## zinc-blende BAs, B-site P (P_B), charge state 0, 1×10²⁰ defects per cm³
r2SCAN + T-matrix and Boltzmann transport results
remark: this method missed its lab check; rough, as its electronic state depends on the k-points
mean phonon-defect scattering rate (1.5 THz): 11 ns⁻¹
mean phonon-defect scattering rate (2 THz): 220 ns⁻¹
mean phonon-defect scattering rate (3 THz): 150 ns⁻¹
mean phonon-defect scattering rate (4 THz): 77 ns⁻¹
mean phonon-defect scattering rate (6 THz): 68 ns⁻¹
mean phonon-defect scattering rate (8 THz): 65 ns⁻¹

## adsorbed CH2NH on the silicon-terminated (210) surface of TiSi (indexed with b < c < a)
rev-vdW-DF2 results
zero-point energy change on adsorption: 0.05 eV
net Bader charge on the adsorbate: -1.10 e
work function change on adsorption (one adsorbate per 0.97 nm²): -0.58 eV
highest harmonic wavenumber of the adsorbate: 3345 cm-1

## In2O3 with an amorphous structure, O atom (bonded to 5 In; to 4 In without the defect; 3.66 Å from the defect) at interstitial H (charge +1; as a hydroxyl; nearest metals In at 2.5 Å, In at 2.6 Å, In at 2.7 Å, In at 2.7 Å and In at 2.7 Å)
HSE06 on r2SCAN geometries results
remark: such values missed their lab check; a learned potential made the glass
quadrupole coupling C_Q of ¹⁷O: -1.67 MHz

## In-Ga-O in the amorphous phase (In:Ga at. ratio 1:5), O atom (bonded to 1 In and 2 Ga at 1.84 to 2.13 Å), no defects, quench #2
r2SCAN with semicore states results
remark: such values missed their lab check; a learned potential made the glass
quadrupole coupling C_Q of ¹⁷O: 5.42 MHz

## an isolated pair of neutral Ca and Xe atoms, lowest electronic state found, classical scattering by the repulsive part of the potential, Xe striking Ca at rest, by laboratory energy
scalar-relativistic r2SCAN results
remark: not checked against measurements
nuclear stopping cross section (at 428 eV): 810 eV Å²
nuclear stopping cross section (at 1283 eV): 1400 eV Å²
nuclear stopping cross section (at 4276 eV): 2270 eV Å²
nuclear stopping cross section (at 12828 eV): 3370 eV Å²

## PdBa (space group Cmcm, orthorhombic), relaxed using the r2SCAN functional, a the shortest axis and b the longest
DFT (r2SCAN) results
ballistic conductance per area (across the (001) plane): 0.0974 ×10¹⁵ S/m²
ballistic conductance per area (across the (100) plane): 0.0603 ×10¹⁵ S/m²
ballistic conductance per area (across the (010) plane): 0.0640 ×10¹⁵ S/m²
ballistic conductance per area (across the (110) plane): 0.0615 ×10¹⁵ S/m²
ballistic conductance per area (across the (101) plane): 0.0871 ×10¹⁵ S/m²
ballistic conductance per area (across the (011) plane): 0.0974 ×10¹⁵ S/m²

## bare Pt(111) surface, inhibitor layer of butylphosphonic acid (bound by BuPO3H2 → PC4H10O3* + ½ H2), lateral cell area: 1.67 nm²
optB88-vdW//r2SCAN+rVV10 results
remark: r2SCAN+rVV10 missed its lab check on layers' densities and losses; the full layer is bonded otherwise than a lone molecule
saturation coverage (until sites run out or further molecules gain over 0.6 eV less than the first): 4.8 molecules per nm²

## the gas-phase dissociative ionization e⁻ + Me2NNH2 → NMe2 + NH2⁺ + 2 e⁻, parent molecule: 1,1-dimethylhydrazine
ωB97M-V//ωB97X-D3(BJ) results
thermochemical threshold energy at 0 K: 13.70 eV

## gaseous SiH3OCH(CH3)2
ωB97X-D3(BJ) results
dipole moment: 1.33 D

## bare Ru(0001) surface, trichloro(cyclopentadienyl)hafnium adsorbed on a full inhibitor layer of butanethiol (bound by BuSH → C4H9S* + ½ H2; 5.7 per nm²), lateral cell area: 1.57 nm²
transition-state theory on optB88-vdW//r2SCAN+rVV10 results
remark: not checked against measurements; with estimated vibrations
log10 of the rate constant of molecular desorption in s⁻¹ (150 °C): 11.4
log10 of the rate constant of molecular desorption in s⁻¹ (250 °C): 12.7

## gaseous CoCl2(NMe3), name: dichloro(trimethylamine)cobalt
r2SCAN-D4//ωB97X-D3(BJ) results
remark: not checked against measurements
vertical ionization energy: 8.45 eV
vertical electron affinity: 1.32 eV
adiabatic electron affinity: 1.43 eV
anion vertical detachment energy: 1.83 eV

## aqueous cleavage of the Ge-O bond of Ge(OH)3-OSiH3 (a cluster model of SiGe's oxide) by HF2⁻ with NH4⁺, 1 M pre-complexed etchant, +3 explicit H2O, associative route
LC-ωPBE-D3(BJ)/SMD//B3LYP-D4 results
remark: this method missed its lab check; in ωB97M-V/SMD it lies below a neighboring minimum, so is no barrier from that side
Gibbs energy of the second transition state relative to the separated reactants (H transfer, 25 °C): 19.7 kJ/mol